DFT results

DFT-PBE predicts that AsBaCl in Pnma, #62 has a density ρ of 4.59 g/cm^3, a signed distance to the hull of all other phases (positive above) of 77 meV per atom and an atomisation energy per atom of 3.74 eV per atom.
DFT-r2SCAN predicts that FeMn4Sb5 in C2/c, #15 has a density ρ of 6.98 g/cm^3, a signed distance to the hull of all other phases (positive above) of 35 meV per atom, an atomisation energy per atom of 3.18 eV per atom and a D(E_F) of 0.42 per eV per atom.
DFT-r2SCAN gives BaC2FeO6 in R-3m, #166 (remark: the magnetic order is undecided) a net magnetic moment μ of 0.00 μB per atom.
DFT-r2SCAN predicts that MoNaO3 in R-3, #148 has an E_f of -2.08 eV per atom.
DFT-PBE predicts that Ge3Hf3Ru2 in Cmcm, #63 has a net magnetic moment μ of 0.00 μB per atom.
DFT-r2SCAN predicts that Pr3Si2O8Cl in C2/c has a mean atomic volume of 14.4 Å3/atom.
r2SCAN+U predicts that Cr2(HF2)F5 in Aem2 has a calculated electronic band gap of 3.45 eV.
DFT-r2SCAN predicts that Co2Ge2K in I4/mmm, #139 has a density ρ of 5.23 g/cm^3, an atomisation energy per atom of 3.60 eV per atom and a D(E_F) of 0.54 per eV per atom.
DFT-PBE predicts that Ce3PbB in Pm-3m has a maximum local moment m_max of 0.61 μB, a magnetic polarization J of 0.20 T, an absolute value of the spin polarization at E_F of 55 % and a lowest energy among non-FM spin configurations, referenced to FM of 15 meV per magnetic atom.
DFT-r2SCAN gives Al(OH)F2 in P1 a net magnetic moment μ of 0.00 μB per atom.
DFT-r2SCAN gives Cu2Na4S3 in Cm, #8 an E_f of -0.93 eV per atom.
DFT-r2SCAN gives PdSr2 in Fm-3m, #225 a density ρ of 4.52 g/cm^3, an atomisation energy per atom of 2.99 eV per atom and a D(E_F) of 0.20 per eV per atom.
r2SCAN+rVV10 predicts that BeBiCl5 in C2/c, #15 has a calculated electronic band gap of 3.29 eV.
r2SCAN+U+rVV10 predicts that Cl6FeTl in R-3, #148 has a calculated electronic band gap of 1.46 eV.
DD-r2SCANH with spin-orbit coupling predicts that GeNbO6Y in P312, #149 has a difference between the lowest direct and fundamental band gaps (E_dir − E_g) in DD-r2SCANH of 0.17 eV.
DFT-r2SCAN predicts that Bi2AlO2F5 in C2/m has a net magnetic moment μ of 0.00 μB per atom.
DFT-r2SCAN predicts that CuS2Ti in P3m1, #156 has a density ρ of 4.33 g/cm^3, an atomisation energy per atom of 4.69 eV per atom and a D(E_F) of 0.18 per eV per atom.
DFT-r2SCAN gives CoGe2Rh in P21/m, #11 a density ρ of 9.01 g/cm^3, a signed distance to the hull of all other phases (positive above) of 18 meV per atom, an atomisation energy per atom of 4.79 eV per atom and a D(E_F) of 0.31 per eV per atom.
DFT-HSE06 gives ordered ZrI1.5Br1.5 in P-62m, #189 a calculated minimum direct band gap of 1.16 eV.
DFT-r2SCAN predicts that Co3WZr2 in R-3m, #166 has a density ρ of 9.97 g/cm^3, an atomisation energy per atom of 5.72 eV per atom and a D(E_F) of 0.72 per eV per atom.
DFT-r2SCAN predicts that Cr2BeB6 in P6/mmm has a bulk modulus K of 217 GPa.
DFT-r2SCAN predicts that Na2Al2O(BO3)2 in P312 has a net magnetic moment μ of 0.00 μB per atom.
DFT-HSE06 predicts that orthorhombic perovskite lanthanum yttriate has a calculated electronic band gap of 6.31 eV.
DFT-HSE06 predicts that BiCuOSe (bismuth copper selenium oxide) in P4/nmm, #129 has a net magnetic moment μ of 0.00 μB per atom.
DFT-r2SCAN predicts that ZrRhGa in P-62m has a calculated electronic band gap of 0.00 eV.
r2SCAN+rVV10 gives CrCl2·2H2O in C2/m, #12 a calculated electronic band gap of 1.58 eV.
r2SCAN+U predicts that FeTiO3 (ferrous titanate) in P-31c, #163 has an E_f of -2.53 eV per atom. Experiment gives FeTiO3 (ilmenite, R-3) a formation enthalpy of -1232 kJ/mol (298 K).
DFT-PBE predicts that Ag9Ga6Mg5 in I-4, #82 has a mean atomic volume of 17.9 Å3/atom.
DFT-HSE06 predicts that Cs2Ga2SeTe3 in Imm2, #44 has a calculated minimum direct band gap of 2.22 eV.
r2SCAN+rVV10 predicts that ZrMn5Zn3Sn in Cm has a mean atomic volume of 15.7 Å3/atom.
DFT-r2SCAN predicts that CuH2K in C2/c, #15 has a density ρ of 2.75 g/cm^3 and an atomisation energy per atom of 2.55 eV per atom.
DFT-r2SCAN predicts that Ir2Li5Mg2Tm in R-3m, #166 has a mean atomic volume of 17.9 Å3/atom.